Simulation summary

## Ru (0001), bare, reaction MoCl5 → MoCl4* + Cl* at a full inhibitor layer of (dimethylamino)trimethylsilane (bound by SiMe3(NMe2) → SiC5H14N* + ½ H2; 1.9 per nm²), in-plane cell area 1.57 nm²
optB88-vdW//r²SCAN+rVV10 results
remark: not checked against measurements; the inhibitors move aside, over an unknown barrier
transition-state energy (relative to the separated reactants): -4.45 eV
activation barrier (from the adsorbed state): 0.11 eV
shift of the transition-state energy by the inhibitor (inhibited less uninhibited surface, each at its best site): 0.51 eV
reaction energy (from the separated reactants to the adsorbed products): -4.78 eV

## InGaZnO4 (P2/m), interstitial F next to interstitial H, Ga and Zn ordered in rows, charge 0, C1 symmetry, local vibrational mode: the 2nd highest of 6, a bend or wag of H across its bond to O
HSE06 at r²SCAN's lattice results
harmonic wavenumber (84-site cell, one k-point): 1073 cm-1

## HF-induced splitting of Si(OH)3-GeH3 (SiGe model cluster) at its Si–Ge bond under aqueous conditions, 3 added explicit waters, c(etchant) = 1 mol/L, along the associative path
PBE0-D3(BJ)/SMD//B3LYP-D4 results
remark: this method missed its lab check; the change with temperature is unreliable; ωB97M-V's barriers for Ge and SiGe are far above those from measured etch rates
log10 of the Eyring rate per bond in s⁻¹ (80 °C, 1 mol/L of etchant): 3.2

## Ca5Au2 (C2/c), r2SCAN structure, axes b < c < a
LAK + Boltzmann transport with a constant mean free path results
remark: not checked against measurements
transverse orbital magnetoresistance Δρ/ρ (averaged over three axes, with field times mean free path at 100 T nm): 5.0 %
transverse orbital magnetoresistance Δρ/ρ (averaged over three axes, with field times mean free path at 1000 T nm): 96 %
longitudinal orbital magnetoresistance Δρ/ρ (averaged over three axes, with field times mean free path at 100 T nm): 3.0 %
longitudinal orbital magnetoresistance Δρ/ρ (averaged over three axes, with field times mean free path at 1000 T nm): 48 %